* monoclinic HfO2 (space group P2_1/c), B in an interstitial position, total spin moment of 0 μB in the +1 charge state and 1 μB in the 0 charge state: HISS + one-dimensional multiphonon theory with HSE06 coupling (remark: one charge is never the lowest (negative U); from an extrapolated curve; near or past the s-wave limit, so it only shows fast capture; such values missed their lab check badly, and real capture can be far faster) direct NMP electron capture cross section, 300 K, charge state +1 6.2e-13 cm²
* Cl atom elimination from HfCl3I upon gas-phase electron capture to leave the HfCl2I⁻ anion: PBE0-D3(BJ)//ωB97X-D3(BJ) (remark: not checked against measurements) thermochemical reaction threshold ΔE(0 K) 3.95 eV
* N2 O1 Si2 (space group Cmc2_1), N-on-O antisite, charge 0, spin 1/2, about Cs symmetry, nucleus: Si with 1 O at 1.62 Å and 3 N at 1.72 to 1.73 Å, 3.87 Å from the atom with the most spin, mean of 2 alike: r²SCAN on HSE06 geometries N↑ − N↓ in the atom's Voronoi cell 0.000 electrons
* zinc-blende Ge0.5Si0.5 (space group F-43m), Rh substituting for Si, at the chemical-potential limit giving the lowest formation energy, Δμ(Rh) = -1.72 eV, Δμ(Si) = 0 eV (elemental references): r²SCAN with HSE06 band edges (remark: not checked against measurements) ΔEf(q = +1) with the Fermi energy at the VBM 2.17 eV, ΔEf(q = 0) with the Fermi energy at the VBM 2.60 eV, ΔEf(q = -1) with the Fermi energy at the VBM 3.48 eV, ΔEf(q = -2) with the Fermi energy at the VBM 4.96 eV, midgap formation energy 2.60 eV
* Al3Sc (space group Pm-3m), antiphase boundary on (111), with a shift of 1/2[1-10]: PBEsol on r²SCAN geometries (remark: the same calculation in r2SCAN missed its lab check) fault energy per unit area 560 mJ/m²
* ordered In0.125Al0.875N (space group Cm), Si in an interstitial position, chemically ordered alloy, elemental reservoirs (Δμi = 0 for all species): HSE06 (remark: a lower state may be missing; not converged with the cell's size; not checked against measurements) ΔEf(q = +2) with the Fermi energy at the VBM 1.14 eV, ΔEf(q = 0) with the Fermi energy at the VBM 7.87 eV, ΔEf(q = -1) with the Fermi energy at the VBM 11.36 eV, ΔEf(q = -2) with the Fermi energy at the VBM 15.55 eV
* surface reaction Rh(acac)(CO)2(ads) → Rh(CO)2(ads) + acac(ads) on Rh(211), acac: acetylacetonate: optB88-vdW//rev-vdW-DF2 (remark: the same calculation in rev-vdW-DF2 missed its lab check) Ea from the adsorbed reactant 0.36 eV, Ea,app (from the gas-phase reactant) -3.72 eV
* bare w-ZnO(10-10), surface Zn atom (bonded to 3 O, and to Cl of the adsorbate; level with the adsorbate-free surface's top heavy atom; one of 3 alike) beside the adsorbed product of the step MoO2Cl* → MoO2* + Cl* (earlier: MoO2Cl2 dissociates at its bond to Cl), 0.75 nm⁻² coverage: PBEsol ΔSCF on r²SCAN+rVV10 geometries (remark: its lab check passed, but had no case like this; the product may have lower forms) Zn 2p3/2 binding energy shift relative to the substrate peak 0.59 eV
* c-Si, B-vacancy complex, charge 0, Cs symmetry, local vibrational mode: the 2nd highest of 2: r2SCAN ν_harm 693 cm⁻¹, harmonic vibrational frequency (64-site supercell, single k-point) 681 cm⁻¹, harmonic LVM frequency for ¹⁰B instead of ¹¹B at the defect B site 720 cm⁻¹, harmonic vibrational frequency with silicon-30 substituted for silicon-28 at a site 2.03 Å from the defect's boron atom 690 cm⁻¹
* bixbyite In2O3 (space group Ia-3), pair made of an In vacancy and Mg substituting for In, charge -1, spin 1/2, on the In site with 6 O at a mean 2.18 Å and the In site with 6 O at a mean 2.19 Å, about C1 symmetry, nucleus: O with 4 In at 2.16 to 2.26 Å, 3.61 Å from the atom with the most spin: DD-PBE0 on HSE06 geometries ¹⁷O A_iso -5.17 MHz, ¹⁷O dipolar hyperfine coupling T (A∥ = a_iso + 2T) -3.04 MHz, nuclear quadrupole coupling constant of ¹⁷O -1.27 MHz, N↑ − N↓ in the atom's Voronoi cell 0.016 electrons
* alpha-quartz SiO2 (space group P3221), N on O's site next to interstitial H, charge +1, spin 1/2, about C1 symmetry, nucleus: N with 1 H at 1.03 Å and 2 Si at 1.80 to 1.81 Å, part of the defect and with the most spin: PBEsol on HSE06 geometries isotropic ¹⁴N hfcc 18.9 MHz, ¹⁴N anisotropic hyperfine constant b (A∥ = a + 2b) 34.0 MHz, ¹⁴N NQCC 2.71 MHz, N↑ − N↓ in the atom's Voronoi cell 0.663 electrons
* perovskite SrTiO3 with 2 Nd substituting for Sr and 1 Sr vacancy per 4 formula units, zero-stress geometry with Cm symmetry, lowest-energy atomic arrangement found, axes chosen so that apc ≤ bpc ≤ cpc: LDA (remark: the same calculation in r2SCAN+rVV10 missed its lab check; the cell is polar, so this may be a frozen ferroelectric's response; omits the quantum motion that keeps real SrTiO3 non-polar) a-axis soft-mode frequency 72 cm⁻¹, polar soft-mode frequency ωSM along b 51 cm⁻¹, soft TO mode frequency for E ∥ c 51 cm⁻¹, relative contribution of the soft mode to the lattice dielectric constant along a 0.36, soft-mode share of the b-axis lattice permittivity 0.38, fraction of the c-axis ionic permittivity due to the soft mode 0.16
* the gas-phase reaction Ti(NMe2)2(OH)2 → Ti(NMe2)(OH)2 + NMe2: a collision-limit estimate on ωB97M-V//PBE0-D3(BJ) (remark: not checked against measurements; unsure, as CCSD(T) disagrees) upper-limit estimate of log10(k∞ / s⁻¹) at T = 200 °C -11.8, upper-limit estimate of log10(k∞ / s⁻¹) at T = 300 °C -6.4, upper-limit estimate of log10(k∞ / s⁻¹) at T = 400 °C -2.6
* heavily sulfur-doped InP (F-43m, 1.2×10²¹ dopant atoms/cm³ on 6.25% of the phosphorus sites), non-SOC calculation, ordered array of charge-neutral dopants, undoped r2SCAN+rVV10 cell parameters: LAK on r²SCAN geometries (remark: not checked against measurements) number of free electrons per dopant atom 1
* amorphous InGaZnO4 of low density (5.53 g/cm³), In atom (bonded to 6 O at 2.10 to 2.61 Å), defect-free, quenched sample 5: r²SCAN with semicore states (remark: such values missed their lab check, which had only other elements; a learned potential made the glass; the sign means little, as η is near 1) ¹¹⁵In quadrupolar coupling constant C_Q 156 MHz
* CaCu5-type YCu5 (space group P6/mmm), r2SCAN-optimized geometry: PBEsol + Boltzmann transport with a constant relaxation time (remark: the same calculation in r2SCAN missed its lab check on Hall coefficients for a constant mean free path; so anisotropic that a polycrystal's value can lie far from the mean) ordinary Hall coefficient for B ∥ a and ωcτ ≪ 1 at 295 K (RH < 0 for electrons) -0.735 ×10⁻¹⁰ m³/C, low-field ordinary RH (295 K, H ∥ c) -4.95 ×10⁻¹⁰ m³/C, direction-averaged ordinary low-field Hall coefficient RH at 295 K (negative for electrons) -2.14 ×10⁻¹⁰ m³/C